According to LDA, ScInN2 in P4/mmm, tetragonal (at 6 GPa) has a calculated minimum direct band gap of 0.997 eV.
At the PBE level, Tl2ZnTiS4 in C2/m (+4.5% shear strain between [100] and [010]) shows a calculated minimum direct band gap of 0.501 eV.